Crystal & Case & Method & Remark & Result \\
\hline
Ga2O3 in the amorphous state & Ga atom (bonded to 4 O; 3.79 Å from the defect) at interstitial H (charge -1; as a hydroxyl; nearest metals Ga at 2.3 Å, Ga at 2.5 Å, Ga at 2.6 Å, Ga at 2.9 Å and Ga at 3.2 Å) & LAK on r2SCAN geometries & such values missed their lab check; a learned potential made the glass; metals trap two of the electrons, and in HSE06 such forms are almost never as stable as charge +1; includes a lasting rearrangement of the glass & C_Q (e²qQ/h) of ⁷¹Ga -17.1 MHz \\
reduced-density amorphous InGaZnO4 (ρ = 4.75 g cm⁻³) & Ga atom (bonded to 4 O; 3.78 Å from the defect) at interstitial H (charge +1; as a hydroxyl; nearest metals In at 2.5 Å, In at 2.6 Å, In at 2.7 Å, Zn at 2.9 Å and Ga at 3.2 Å) & DFT (r2SCAN) & such values missed their lab check; a learned potential made the glass; the sign means little, as η is near 1 & C_Q (e²qQ/h) of ⁷¹Ga 18.8 MHz; electric field gradient asymmetry parameter 0.98 \\
amorphous In-Ga-Zn-O (In:Ga:Zn = 2:1:2) & Ga atom (bonded to 4 O at 1.78 to 1.86 Å), melt-quench model no. 4, without defects & r2SCAN with semicore states & such values missed their lab check; a learned potential made the glass & C_Q (e²qQ/h) of ⁷¹Ga -17.1 MHz \\
amorphous In-Ga-O with In:Ga = 1:5 & Ga atom (neighbours O at 1.86, 1.87, 1.89, 2.07 and 2.21 Å; nearest metal Ga at 2.72 Å; 3.47 Å from the defect) at interstitial H (charge +1; as a hydroxyl; nearest metals Ga at 2.3 Å, Ga at 2.6 Å, Ga at 2.6 Å, Ga at 2.7 Å and Ga at 2.9 Å) & LAK on r2SCAN geometries & such values missed their lab check; a learned potential made the glass & C_Q (e²qQ/h) of ⁷¹Ga 25.1 MHz; electric field gradient asymmetry parameter 0.74 \\
amorphous In-Ga-Zn-O (In:Ga:Zn = 1:3:2) & Ga atom (bonded to 4 O at 1.80 to 2.01 Å), melt-quench model no. 4, without defects & HSE06 on r2SCAN geometries & such values missed their lab check; a learned potential made the glass & C_Q (e²qQ/h) of ⁷¹Ga 30.4 MHz \\
amorphous In-Ga oxide (In:Ga = 3:1) & Ga atom (bonded to 4 O; 3.84 Å from the defect) at interstitial H (charge -1; as a hydroxyl; nearest metals In at 2.5 Å, In at 2.7 Å, In at 2.7 Å, In at 2.7 Å and In at 2.8 Å) & LAK on r2SCAN geometries & such values missed their lab check; a learned potential made the glass; it may ionize in a larger cell; metals trap two of the electrons, and in HSE06 such forms are almost never as stable as charge +1 & C_Q (e²qQ/h) of ⁷¹Ga 18.6 MHz \\
amorphous In-Ga-Zn-O (In:Ga:Zn = 3:1:2) & Ga atom (bonded to 4 O at 1.82 to 1.87 Å) (the lower in coupling of 2 such), melt-quench model no. 1, without defects & LAK on r2SCAN geometries & such values missed their lab check; a learned potential made the glass & C_Q (e²qQ/h) of ⁷¹Ga 10.1 MHz \\
amorphous In-Ga-Zn-O (In:Ga:Zn = 2:1:1) & Ga atom (bonded to 4 O; 3.85 Å from the defect) at an O vacancy (charge 0; the missing O was bonded to 3 In and 1 Zn; nearest metals In at 1.8 Å, In at 2.0 Å, Zn at 2.1 Å, In at 2.6 Å and Ga at 3.3 Å) & LAK on r2SCAN geometries & such values missed their lab check; a learned potential made the glass & C_Q (e²qQ/h) of ⁷¹Ga -14.0 MHz \\
amorphous In-Ga-Zn-O (In:Ga:Zn = 1:1:2) & Ga atom (bonded to 5 O; to 4 O without the defect; 2.71 Å from the defect) at interstitial H (charge -1; as a hydroxyl; nearest metals Zn at 2.5 Å, Zn at 2.5 Å, Zn at 2.6 Å, Ga at 2.7 Å and In at 2.8 Å) & LAK on r2SCAN geometries & such values missed their lab check; a learned potential made the glass; metals trap two of the electrons, and in HSE06 such forms are almost never as stable as charge +1; includes a lasting rearrangement of the glass & C_Q (e²qQ/h) of ⁷¹Ga -10.8 MHz \\
amorphous In-Ga-Zn oxide (In:Ga:Zn = 1:4:1) & Ga atom (bonded to 4 O; 3.08 Å from the defect) at an O vacancy holding one H (charge -1; as H on metal; the missing O was bonded to 1 In and 2 Ga; nearest metals Ga at 1.5 Å, In at 1.6 Å, Ga at 2.3 Å, Ga at 3.3 Å and Zn at 3.6 Å) & LAK on r2SCAN geometries & such values missed their lab check; a learned potential made the glass; metals trap two of the electrons, and in HSE06 such forms are almost never as stable as charge +1 & C_Q (e²qQ/h) of ⁷¹Ga 20.1 MHz \\
amorphous In-Ga-Zn-O (In:Ga:Zn = 1:3:6) & Ga atom (bonded to 4 O; 3.65 Å from the defect) at interstitial H (charge +1; as a hydroxyl; nearest metals Zn at 2.5 Å, Zn at 2.5 Å, In at 2.7 Å, Ga at 2.9 Å and Zn at 3.0 Å) & LAK on r2SCAN geometries & such values missed their lab check; a learned potential made the glass; the structure isn't a minimum in HSE06 & C_Q (e²qQ/h) of ⁷¹Ga 16.9 MHz \\